First-principles data

Compound	Functional	Remark	Energy change on adsorbing a free atom at the step's foot (negative if bound) [eV]
single Au adatom at a triangular-microfacet step edge (B step) on the (111) face of Cu	RPBE	the same calculation in r2SCAN+rVV10 missed its lab check on metal adatoms	-2.893
isolated Mo adatom at a close-packed step edge of Ir(100)	GGA-PBEsol	the same calculation in r2SCAN+rVV10 missed its lab check on metal adatoms	-7.485
Ru/Ru(0001), single adatom at a B-type step	r2SCAN+rVV10	this method missed its lab check on metal adatoms; the program warned about an electronic state; functionals disagree on its spin; the slab's magnetism may be an artefact	-5.861
a single Rh adatom at a B step (with a triangular microfacet), with W in every second site of its edge, of Rh(111)	RPBE	the same calculation in r2SCAN+rVV10 missed its lab check on metal adatoms; the added element's arrangement is assumed	-4.950
isolated Au adatom at a close-packed step edge of Mo(110)	r2SCAN+rVV10	this method missed its lab check on metal adatoms; the slab's magnetism may be an artefact	-4.550
isolated cobalt adatom at an A step on Co(0001)	RPBE	the same calculation in r2SCAN+rVV10 missed its lab check on metal adatoms	-4.066
a single W adatom at an A step (with a square microfacet) of Al(111)	RPBE	the same calculation in r2SCAN+rVV10 missed its lab check on metal adatoms; the adatom is metastable, as it's lower once it enters or rearranges the surface	-5.294
single Cu adatom at a triangular-microfacet step edge (B step) on the (111) face of Pt	GGA-PBEsol	the same calculation in r2SCAN+rVV10 missed its lab check on metal adatoms	-4.138
a single Mo adatom at a close-packed step of W(110)	r2SCAN+rVV10	this method missed its lab check on metal adatoms; the slab's magnetism may be an artefact	-5.792
a single Ag adatom at an A step (with a square microfacet) of Ag(111)	r2SCAN+rVV10	this method missed its lab check on metal adatoms	-2.943